[PBE0-D3(BJ)//ωB97X-D3(BJ)] gas-phase dissociative ionization e⁻ + PtHMe(cod) → PtMe(cod)⁺ + H + 2 e⁻, cod: 1,5-cyclooctadiene (remark: not checked against measurements): 0 K thermochemical limit for the reaction = 9.24 eV
[r2SCAN-D4//ωB97X-D3(BJ)] gas-phase dissociative electron attachment e⁻ + TeH(NEt2) → Te(NEt2)⁻ + H (remark: not checked against measurements): 0 K thermochemical limit for the reaction = 0.81 eV
[B2GP-PLYP-D3(BJ)//ωB97X-D3(BJ)] the gas-phase dissociative electron attachment e⁻ + Co(CO)(NO)(py) → Co(CO)(NO)⁻ + pyridine, py: pyridine (remark: not checked against measurements): 0 K thermochemical limit for the reaction = -0.52 eV
[r2SCAN-D4//ωB97X-D3(BJ)] gas-phase ion-pair formation e⁻ + LaCl2(OtBu) → LaCl(OtBu)⁺ + Cl⁻ + e⁻ (remark: not checked against measurements): 0 K thermochemical limit for the reaction = 6.87 eV
[CCSD(T)//ωB97X-D3(BJ)] the gas-phase ion-pair formation e⁻ + HfCl3(OAc) → HfCl3⁺ + OAc⁻ + e⁻ (remark: not checked against measurements): 0 K thermochemical limit for the reaction = 10.34 eV
[ωB97M-V//ωB97X-D3(BJ)] the gas-phase dissociative ionization e⁻ + ZrCl3(hfac) → ZrCl2(hfac) + Cl⁺ + 2 e⁻, hfac: hexafluoroacetylacetonato (remark: not checked against measurements): 0 K thermochemical limit for the reaction = 16.69 eV
[B2GP-PLYP-D3(BJ)//ωB97X-D3(BJ)] the gas-phase dissociative electron attachment e⁻ + B(NH2)(NHtBu)2 → B(NH2)(NHtBu)⁻ + NHtBu (remark: not checked against measurements): 0 K thermochemical limit for the reaction = 4.87 eV
[B2GP-PLYP-D3(BJ)//ωB97X-D3(BJ)] the gas-phase dissociative ionization e⁻ + ZrH(iPr)3 → Zr(iPr)3⁺ (rearranged) + H + 2 e⁻ (remark: not checked against measurements): 0 K thermochemical limit for the reaction = 7.95 eV